First-principles data

According to DFT-HSE06, Ga substituting for Si in CaAlSi (space group I41md) (1 in 10) has a substitution energy of 0.05 eV.
According to r2SCAN+D3(BJ), the B$_\text{Ge}$ defect (next to 2 S and 4 Se) in ordered Sn$_{0.5}$Ge$_{0.5}$S$_{0.25}$Se$_{1.75}$ (space group Pm) (substituted fraction x = 1/4) has a substitution energy of 0.99 eV.
According to DFT-PBEsol, the Si$_\text{B}$ defect in In$_{2}$Ga$_{2}$BAs$_{5}$ (space group I$\bar{4}$m2) (substituted fraction x = 1/5) (remark: doubtful) has a substitution energy of -1.54 eV.
At the PET-OMat-S (machine-learned potential) level, the Cd$_\text{Zn}$ defect in Pd$_{8}$AuZn$_{2}$ intermetallic (space group Immm) (substituted fraction x = 1/6) shows a substitution energy of 0.66 eV.